formula & space group & system & functional & remark & result \\
\hline
CuAu-ordered Ga$_{0.5}$Al$_{0.5}$As & P$\bar{4}$m2 & Cu substitutional on Ga, chemically ordered alloy, elemental reservoirs (Δμ$_i$ = 0 for all species) & HSE06 & not checked against measurements & defect formation energy E^f for a mid-gap Fermi level 1.80 eV; stable charge state q at midgap E$_F$ -2 e; E$_{form}$ at the VBM (q = 0) 2.53 eV; E$_{form}$ at the VBM (q = -1) 2.87 eV; E$_{form}$ at the VBM (q = -2) 3.65 eV \\
beta-MoSi$_2$ & - & Cl in an interstitial position, each chemical potential set to the energy per atom of the pure element & HSE06 & an unsure finite-size correction; a lower state may be missing; not checked against measurements & defect formation energy E^f for a mid-gap Fermi level 8.91 eV; stable charge state q at midgap E$_F$ 1 e; E$_{form}$ at the VBM (q = +1) 8.64 eV; E$_{form}$ at the VBM (q = -1) 9.23 eV \\
alpha-Al$_2$O$_3$ & R$\bar{3}$c & Ta substitutional on Al, each chemical potential set to the energy per atom of the pure element & r2SCAN with HSE06 band edges & not checked against measurements & defect formation energy E^f for a mid-gap Fermi level 3.55 eV; stable charge state q at midgap E$_F$ 2 e \\
alpha-SnO & P4/nmm & Cr in an interstitial position, each chemical potential set to the energy per atom of the pure element & r2SCAN+rVV10 with HSE06 band edges & an unsure finite-size correction; a lower state may be missing; not checked against measurements & defect formation energy E^f for a mid-gap Fermi level 1.54 eV; stable charge state q at midgap E$_F$ 1 e \\